First-principles data

CaMnSi (space group P4/nmm, no. 129) | r2SCAN+rVV10 | nearest-neighbour bond length d(Mn–Si): 2.56 Å | nearest-neighbour bond length d(Ca–Si): 3.08 Å
Tm₂Ni₂In (space group Cmmm, no. 65) | r2SCAN meta-GGA | dNN(Ni–Ni): 2.40 Å | nearest-neighbour bond length d(Tm–Ni): 2.76 Å | nearest-neighbour bond length d(Ni–In): 2.79 Å
Mg₃Al₂Se₆ (space group R3, no. 146) | r2SCAN+rVV10 | nearest-neighbour bond length d(Al–Se): 2.40 Å | nearest-neighbour bond length d(Mg–Se): 2.46 Å
SrRhPt₂Ga₄ (space group R3̄m, no. 166) | r2SCAN meta-GGA | nearest-neighbour bond length d(Pt–Ga): 2.59 Å | nearest-neighbour bond length d(Rh–Ga): 2.62 Å | nearest-neighbour bond length d(Sr–Ga): 3.20 Å